Computed values

1. orthorhombic LuScNi$_{2}$Al$_{4}$ (#38), superlattice, 1/1 stacking: r2SCAN meta-GGA mean distance from Lu to its 13 nearest neighbours 3.030 Å